DFT results

Within PBE, monoclinic SnSiGeAs4 (P2) ((001) in-plane biaxial strain of -1.5%) is found to have a strain energy Es of 2.933 meV/atom and a mean in-plane stress (negative in compression) of -1.278 GPa.

trigonal scandium indium oxide (ScIn3O6) (P-3m1) (+0.8% uniaxial deformation along [11-20]) was studied in PBE, where its strain energy Es equals 0.294 meV/atom and its uniaxial stress σ (positive in tension) equals 0.933 GPa.